Computed values

formula, symmetry, case, functional, remark, indium-115 isotropic HFC constant [MHz], ¹¹⁵In dipolar hyperfine coupling T (A∥ = A_iso + 2T) [MHz]
bixbyite In2O3, Ia-3, "Ti on In's site next to interstitial O, charge +2, spin 1/2, on the In site with 6 O at a mean 2.19 Å, about C1 symmetry, nucleus: In with 6 O at 2.10 to 2.31 Å, 4.52 Å from the atom with the most spin", HSE06 hybrid DFT, the isotropic part lacks core polarization, -11.4, -0.13